formula; case; method; remark; result
a-SiCN:H with 39 at.% H (modeled as Si36N22C28H54); reaction Si-CH3 + HF → Si-F + CH4 of one molecule with one Si-CH3 bond, 3-bond average, typical sites; r²SCAN on r²SCAN+rVV10 geometries; "the same calculation in r2SCAN+rVV10 missed its lab check on reaction energies; the glass is a bond-switching model"; final-state energy relative to the free reactant molecule and pristine glass (by-product in the gas phase, negative if exoergic) -1.82 eV
interstitial Na in amorphous Si4O5N2; averaged over cells with only the lowest-energy site of each counted; DFT (r2SCAN); "not checked against measurements; a learned potential made the glass; charge or spin leaves the guest in some cells"; transition level ε(1+/0) measured from the VBM 2.73 eV
amorphous phase of In-Ga-Zn-O with 5:1:3 cation stoichiometry; "O atom (of a hydroxyl; neighbours Zn at 2.06 Å (which has 5 O), In at 2.17 Å (6 O), In at 2.39 Å (5 O); H at 1.015 Å; 1.01 Å from the defect) at interstitial H (charge -1; as a hydroxyl; nearest metals Zn at 2.4 Å, In at 2.6 Å, In at 2.7 Å, In at 2.7 Å and In at 2.8 Å)"; LAK ΔSCF on r²SCAN geometries; "a learned potential made the glass; it may ionize in a larger cell; metals trap two of the electrons, and in HSE06 such forms are almost never as stable as charge +1; without the cell's charged background, about 0.2 eV higher per unit of positive charge"; O 1s core-level binding energy shift relative to the O average in the defect-free film 0.35 eV
aqueous cleavage of the Si-C bond of SiF-CH2 at a corner of the cage Si4(CH2)6, whose other corners bear H (a cluster model of SiC) by HF2⁻; microsolvated by 3 extra waters, 1 mol/L etchant, direct reaction without forming an adduct, not the most favorable path found; ωB97M-V/C-PCM//B3LYP-D4; this method missed its lab check; ΔG‡ at 25 °C (maximum rise in G from the reactants or any prior minimum) 172.6 kJ mol⁻¹
reaction Rh(acac)(CO)2* + O* → Rh(CO)2* + CH3C(O)2CHC(CH3)O* on Rh(111); acac: acetylacetonate; r²SCAN+rVV10//rev-vdW-DF2; "the same calculation in rev-vdW-DF2 missed its lab check; the saddle is only one stage's, and another may be higher; DFT didn't follow the whole path; the slab's lower magnetic state isn't used"; Ea relative to separately adsorbed reactants 1.78 eV
an extra Ir atom in amorphous Ta4N; relaxed from the largest voids, mean over sites; RPBE on r²SCAN geometries; "not checked against measurements; a learned potential made the glass"; solution energy with respect to elemental bulk Ir -1.26 eV
the reaction CH3CH(CH3)NH* → CH3CH(CH3)N* + H* on Ni/Si-terminated NiSi(111); -; rev-vdW-DF2; this method missed its lab check; reaction barrier measured from the adsorbed reactant 0.72 eV
cyclo[C(CH2CH3)CH2CH2CH2CH2]* → cyclo[C(CH2CH3)CH2CH2CH2CH]* + H* on Co(0001); -; optB88-vdW//rev-vdW-DF2; not checked against measurements; energy of reaction with all species adsorbed separately -0.66 eV